Calculated properties

a 3-layer stack of WSe2 in AbA BcB CaC stacking, sites lettered from the bottom, anions in capitals, doped by two symmetric gates, carriers at 300 K, atoms held fixed
functional: r2SCAN+rVV10
remark: not checked against measurements
carrier fraction in layer 1 (counted from the bottom) at 0.3×10¹³ cm⁻² hole doping: 0.16
carrier fraction in layer 2 (counted from the bottom) at 0.3×10¹³ cm⁻² hole doping: 0.57
carrier fraction in layer 3 (counted from the bottom) at 0.3×10¹³ cm⁻² hole doping: 0.28
n_1/n$_{tot}$ (layers numbered from the bottom) at electron doping n$_{tot}$ = 0.3×10¹³ cm⁻²: 0.38
n_2/n$_{tot}$ (layers numbered from the bottom) at electron doping n$_{tot}$ = 0.3×10¹³ cm⁻²: 0.45
n_3/n$_{tot}$ (layers numbered from the bottom) at electron doping n$_{tot}$ = 0.3×10¹³ cm⁻²: 0.17

a 3-layer stack of H-MoTe2 in AbA CaC AbA stacking, sites lettered from the bottom, anions in capitals, doped by two symmetric gates, carriers at 300 K, atoms held fixed
functional: rev-vdW-DF2
remark: not checked against measurements
carrier fraction in layer 1 (counted from the bottom) at 0.3×10¹³ cm⁻² hole doping: 0.30
carrier fraction in layer 2 (counted from the bottom) at 0.3×10¹³ cm⁻² hole doping: 0.39
carrier fraction in layer 3 (counted from the bottom) at 0.3×10¹³ cm⁻² hole doping: 0.30
n_1/n$_{tot}$ (layers numbered from the bottom) at electron doping n$_{tot}$ = 0.3×10¹³ cm⁻²: 0.23
n_2/n$_{tot}$ (layers numbered from the bottom) at electron doping n$_{tot}$ = 0.3×10¹³ cm⁻²: 0.55
n_3/n$_{tot}$ (layers numbered from the bottom) at electron doping n$_{tot}$ = 0.3×10¹³ cm⁻²: 0.23

3-layer stack of BN in Ab Bc Ab stacking, sites labeled bottom to top, uppercase for anions, carriers induced equally by top and bottom gates, Fermi-Dirac occupations at 300 K, frozen geometry
functional: DFT (LDA)
remark: not checked against measurements
carrier fraction in layer 1 (counted from the bottom) at 0.3×10¹³ cm⁻² hole doping: 0.46
carrier fraction in layer 2 (counted from the bottom) at 0.3×10¹³ cm⁻² hole doping: 0.08
carrier fraction in layer 3 (counted from the bottom) at 0.3×10¹³ cm⁻² hole doping: 0.46